DFT results

According to r²SCAN+rVV10, ZnHfF6 (R-3) has an electron DOS mass of 0.57 m_e, a hole DOS mass of 11.03 m_e, a smallest vertical gap to the next band up among states near the conduction band edge of 0.85 eV, a m*e along the lightest axis of 0.55 m_e, a m*e along the heaviest axis of 0.59 m_e and a magnitude of the exchange splitting of the conduction band edge of 0.00 eV.